{"formula": "zinc-blende Si₀.₅Ge₀.₅", "case": "complex of a Ge vacancy and interstitial F (V_Ge–Fᵢ), alloy with ordered site occupancies, energetically preferred defect structure taken separately for each charge", "xc": "HSE06", "remark": "it may have changed its form; a charge isn't stable at this strain; not checked against measurements", "change in defect formation energy at -2% biaxial strain in the (001) plane, most favorable orientation, charge state -2, Fermi level at the VBM [meV]": -391, "change in defect formation energy at +2% biaxial strain in the (001) plane, most favorable orientation, charge state -2, Fermi level at the VBM [meV]": -388}
{"formula": "silicon", "case": "substitutional Mo (Mo_Si), energetically preferred configuration in each charge state", "xc": "HSE06", "remark": "a charge isn't stable at this strain", "change in defect formation energy at -2% biaxial strain in the (001) plane, most favorable orientation, charge state -1, Fermi level at the VBM [meV]": -106, "change in defect formation energy at +2% biaxial strain in the (001) plane, most favorable orientation, charge state -1, Fermi level at the VBM [meV]": -295, "formation enthalpy change of the defect in charge state -1 with uniaxial loading along [110] to +1% strain, preferred orientation, Fermi energy at the valence-band edge [meV]": -66}
{"formula": "gallium phosphide", "case": "gallium–phosphorus divacancy (V_Ga–V_P), energetically preferred configuration in each charge state", "xc": "HSE06", "remark": "it may have changed its form; not checked against measurements", "change in defect formation energy at -2% biaxial strain in the (001) plane, most favorable orientation, charge state +1, Fermi level at the VBM [meV]": -44}
{"formula": "cubic carbon", "sg": "Fd3̄m", "case": "substitutional Ti (Ti_C), energetically preferred configuration in each charge state", "xc": "HSE06", "remark": "a doubtful electronic state; a charge isn't stable at this strain", "change in defect formation energy at -2% biaxial strain in the (001) plane, most favorable orientation, charge state +1, Fermi level at the VBM [meV]": 1242, "change in defect formation energy at +2% biaxial strain in the (001) plane, most favorable orientation, charge state +1, Fermi level at the VBM [meV]": -959, "formation enthalpy change of the defect in charge state +1 with uniaxial loading along [110] to -1% strain, preferred orientation, Fermi energy at the valence-band edge [meV]": 218}
{"formula": "magnesium oxide", "case": "complex of interstitial H and interstitial H (Hᵢ–Hᵢ), energetically preferred configuration in each charge state", "xc": "HSE06", "remark": "it may have changed its form; not checked against measurements", "formation energy shift for q = 0 under -2% in-plane biaxial strain on (001), energetically preferred orientation [meV]": 240}
{"formula": "zinc selenide", "case": "interstitial H (Hᵢ), energetically preferred configuration in each charge state", "xc": "HSE06", "remark": "it may have changed its form; not checked against measurements", "change in defect formation energy at -2% biaxial strain in the (001) plane, most favorable orientation, charge state +1, Fermi level at the VBM [meV]": 146}